First-principles data

BaMg2Cu (R3m) by PBEsol → volume 28 Å³ per atom
hexagonal Ca3AuAl3Ge2 (P-62m) by r2SCAN → density 4.857 g/cm³, mean distance to the nearest neighbour 2.819 Å, lattice constant a 7.000 Å, lattice constant c 4.377 Å, mean distance from the Au site to its 9 nearest neighbours 2.827 Å
MgHfZn2 (Fm-3m) by MACE-MPA-0 (machine-learned potential) → bulk modulus 83 GPa
In5AlAs6 (P3m1), -0.75% uniaxial strain along [1-100] by PBEsol → lowest optical phonon at the zone centre (negative if imaginary) 27.68 cm⁻¹
orthorhombic HfTaAl2 (Cmmm) by r2SCAN → formation energy -0.3 eV per atom
rhombohedral ScAuSe2 (R3m) by optB88-vdW → formation energy -1.0 eV per atom
orthorhombic AgCu2PS4 (Pmn21), +1.6% (001) biaxial strain, out-of-plane dimension fixed by r2SCAN → static dielectric constant 10
monoclinic K3AgBr3I (Cm) by HSE06 → lowest optical phonon at the zone centre (negative if imaginary) 35.05 cm⁻¹
rhombohedral YInO3 (R3c) by MACE-MPA-0 (machine-learned potential) → shear modulus (Hill average) 57.42 GPa, Young's modulus (Hill average) 152.2 GPa, highest zone-centre vibration of the computed cell 567.3 cm⁻¹, energy of mixing from In2O3 and Y2O3 in the R-3c structure 12.86 meV/atom, Poisson's ratio (Hill average) 0.325, longitudinal speed of sound in a polycrystal 6.119 km/s
monoclinic Li2TeIBr5 (Cm), ε_[100] = +1%, uniaxial by rVV10 (remark: without LO-TO splitting) → highest zone-center phonon 262 cm⁻¹
tetragonal CaLu2AlO (P4/mmm) by SevenNet-0 (machine-learned potential) → volume 20 Å³ per atom
tetragonal TiV2CN2 (I4mm) by HSE03 → calculated band gap 0.0 eV
wurtzite Si0.5Ge0.5 by PET-OMat-S (machine-learned potential) → volume 22 Å³ per atom
trigonal CaGa2Si2 (P-3m1) by MS-B86bl → volume 21 Å³ per atom
trigonal BaSrIn4O8 (P-31m) by PBEsol (remark: doubtful) → mean electronic relative permittivity 4.245, long-wavelength refractive index (mean over directions) 2.060
Cu2NiSiO4 (P2/m), -1.6% uniaxial strain along [001] by PBE0 → magnetic moment 0.2 μB per atom